r2SCAN run on Zn2SiSe4 (I-42m, #121), for T = 300 K finished: third- to second-order force ratio F3/F2 in percent at classical thermal displacements = 17, 4ph percentage of the scattering rate of heat-carrying modes = 9, wave-like tunneling share of κL in percent = 1
r2SCAN run on BAM (AlMgB14), for T = 300 K finished: third- to second-order force ratio F3/F2 in percent at classical thermal displacements = 13, 4ph percentage of the scattering rate of heat-carrying modes = 10, wave-like tunneling share of κL in percent = 6